Within HSE06, Ba on Hf's site next to a vacancy of O in monoclinic HfO2 (P21/c) (remark: the host may rearrange around Ba_Hf–v_O(+2); a lower state of Ba_Hf–v_O(+2) may be missing; the host may rearrange around Ba_Hf(+1); a lower state of Ba_Hf(+1) may be missing) is found to have a binding energy (Fermi level at the host's own trapped hole's level, isolated defects minus complex) of 1.07 eV.
Within r2SCAN, a random alloy of Ba3Ta2.5Nb2.5O15 (P4/mbm) is found to have a mixing energy of -2.7 meV per atom, a ΔH_mix/[x(1 − x)] of -0.050 eV per shared site, a theoretical density of 6.97 g/cm3 and an excess volume relative to Vegard's law of 0.0 %.
Within HSE06, Ga on Al's site next to interstitial O in α-Al2O3 (R-3c) is found to have a charge-state transition level (+/0) referenced to the VBM of 1.34 eV, a charge-state transition level (+/0) under the CBM of 6.76 eV, a charge-state transition level (0/2−) referenced to the VBM of 4.17 eV and a charge-state transition level (0/2−) under the CBM of 3.94 eV.
A random alloy of ZnSi0.125Ge0.875N2 (Pna21) was studied in HSE06, where its computed electronic band gap E_g with SOC included equals 3.46 eV and its computed band-gap bowing equals 0.27 eV.
The F_i-As_N complex in wurtzite GaN was studied in HSE06 (remark: the host may rearrange around As_N–F_i(+1); As_N–F_i can rearrange into a lower defect; the host may rearrange around As_N–F_i(+3)), where its charge-state transition level (3+/+) referenced to the VBM equals 0.77 eV and its charge-state transition level (3+/+) under the CBM equals 2.43 eV.
WS2 (P63/mmc) was studied in HSE06, where its computed monolayer bandgap E_g equals 2.32 eV.
Within r2SCAN with HSE06 band edges, As_Ga in Al2As2Ga2O9 (Pbam) (growth conditions most conducive to defect formation) (remark: further charges may be stable) is found to have a formation energy (charge -4, Fermi level at VBM) of 18.24 eV.
V_In in CaIn2O4 (Fd-3m) (growth conditions most conducive to defect formation) was studied in r2SCAN with HSE06 band edges, where its formation energy (E_F = E_g/2) equals 5.57 eV.
Within r2SCAN, the (010) surface of Y3AsO6 (Cmc21) (ending in As over 2 O, O and 2 Y) is found to have a surface energy of 1.32 J m⁻².
The (0001) surface plane of ErLiSe2 (R-3m) (a half-occupied layer of Li termination above Se) was studied in r2SCAN, where its surface energy equals 0.33 J m⁻².
A random alloy of ZnTe1−xSx (x = 0.622) (F-43m) was studied in r2SCAN+rVV10, where its mixing energy equals 50.9 meV per atom, its ΔH_mix/[x(1 − x)] equals 0.433 eV per shared site, its theoretical density equals 4.96 g/cm3 and its excess volume relative to Vegard's law equals -0.2 %.
V_O in BrOPr (P4/nmm) (growth conditions most conducive to defect formation) was studied in r2SCAN+rVV10 with HSE06 band edges (remark: further charges may be stable), where its formation energy (charge +2, Fermi level at VBM) equals -6.26 eV, its formation energy (charge +1, Fermi level at VBM) equals -3.66 eV and its formation energy (charge 0, Fermi level at VBM) equals -0.01 eV.
The (100) surface plane of AgBa2O8P2 (C2/m) (a half-occupied layer of Ag termination above O) was studied in r2SCAN, where its computed surface band gap equals 0.59 eV.
Within r2SCAN with HSE06 band edges, Cl_O in In3O4P (P63) (multiplicity 6, Wyckoff letter c, fractional position 0.13, 0.55, 0.62) is found to have a charge-state transition level (+/−) referenced to the VBM of 0.47 eV and a charge-state transition level (+/−) under the CBM of 0.72 eV.
Within r2SCAN, the (100) surface plane of F3Tl (Pnma) (F termination above 2 F, Tl and F, from the bulk band edges) is found to have a VBM depth below vacuum of 10.69 eV.
The (100) surface plane of CuF12Sb2 (P-1) (F termination above F, from the bulk band edges) was studied in HSE06, where its electron affinity equals 6.69 eV.
The Si_i-Al_Si complex in diamond cubic Si (Fd-3m) was studied in HSE06 (remark: Al_Si–Si_i(+1) has rearranged away from the named sites), where its defect magnetic moment μ in the q = +1 state equals 0 μB.
Within r2SCAN, the (100) surface plane of AsBeLi (P4/nmm) (a half-occupied layer of AsBeLi termination above AsBeLi, from the bulk band edges) is found to have an electron affinity of 2.98 eV.
Within r2SCAN, v_O^× in O6SrV2 (Pnma) (4c site (0.28, 0.25, 0.28), under O-rich conditions) is found to have a net magnetic moment change Δμ of 0.0 μB.
Within r2SCAN+rVV10, the (110) surface of InAl3Sb4 (P-43m) (ending in InAlSb2 over Al2Sb2, from the bulk band edges) is found to have an electron affinity of 3.80 eV.
A self-trapped hole in AgMg2GaTe4 (I-42m) was studied in r2SCAN+rVV10 (remark: no self-trapped carrier was found), where its self-trapping energy equals 0.00 eV.
As measured, BaO4W (I41/a) has a density of 6.35 g/cm³ (tetragonal) and a formation enthalpy of -402 kcal/mol (298 K). Within r2SCAN, tetragonal BaO4W is found to have a ΔE_hull of 0.0 meV per atom, an atomization energy per atom of 6.44 eV atom⁻¹, a theoretical density of 6.33 g/cm3 and a ΔE_f with SOC of -2.867 eV atom⁻¹.
Within r2SCAN+rVV10 with HSE06 band edges, C on P's site in Ba2GeP2 (P21/c) (site 4e at 0.24 0.6 0.66, in the growth that favours it most) is found to have a formation energy (charge +1, Fermi level at VBM) of 2.73 eV, a formation energy (charge 0, Fermi level at VBM) of 2.97 eV and a formation energy (charge -1, Fermi level at VBM) of 3.45 eV.
Within r2SCAN+rVV10, the (20-1) surface plane of S3Sn2Tl2 (C2/c) (TlSnS termination above S, from the bulk band edges) is found to have an electron affinity of 3.71 eV.
Nb_U in O8PbSe2U (Pmc21) was studied in DD-RSH-CAM, where its charge-state transition level (2+/+) referenced to the VBM equals 1.41 eV, its charge-state transition level (2+/+) under the CBM equals 3.97 eV, its charge-state transition level (+/0) referenced to the VBM equals 1.86 eV, its charge-state transition level (+/0) under the CBM equals 3.52 eV, its charge-state transition level (0/−) referenced to the VBM equals 2.02 eV and its charge-state transition level (0/−) under the CBM equals 3.35 eV.
The F_O-F_O complex in c-In2O3 was studied in PBE0, where its binding energy (F_O^• + F_O^• -> (F_O–F_O)^••, isolated defects minus complex) equals -0.34 eV.
Within r2SCAN with HSE06 band edges, CaCuP (P63/mmc) is found to have a p-type pinning energy E_pin(p) − E_VBM of -1.90 eV and an n-type Fermi-level limit below the conduction band edge of 0.04 eV.
Within r2SCAN+rVV10, the (0001) surface plane of Sn3Te4 (R-3m) (Te termination above Sn) is found to have a vacuum work function of 4.98 eV.
The (110) surface of MgZnSe2 (Pmn21) (ending in MgZnSe2 over MgZnSe2) was studied in r2SCAN+rVV10, where its perpendicular relaxation of the outermost magnesium atoms away from the slab's central plane equals -0.41 Å and its perpendicular relaxation of the outermost zinc atoms away from the slab's central plane equals -0.68 Å.
Within r2SCAN with HSE06 band edges, As_Si in β-N4Si3 (remark: further charges may be stable) is found to have a charge-state transition level (+/−) referenced to the VBM of 3.10 eV, a charge-state transition level (+/−) under the CBM of 2.67 eV, a charge-state transition level (−/3−) referenced to the VBM of 4.95 eV and a charge-state transition level (−/3−) under the CBM of 0.82 eV.
Br_i in Br6CaLiY (P-31c) was studied in HSE06 (remark: further charges may be stable), where its charge-state transition level (+/−) referenced to the VBM equals 1.60 eV and its charge-state transition level (+/−) under the CBM equals 3.62 eV.
Within r2SCAN with HSE06 band edges, Nb on Zr's site in ZrO2 (P42/nmc) is found to have a number of singly occupied orbitals in the +1 charge state of 0.00, a number of singly occupied orbitals in the 0 charge state of 1 and a number of singly occupied orbitals in the -1 charge state of 2.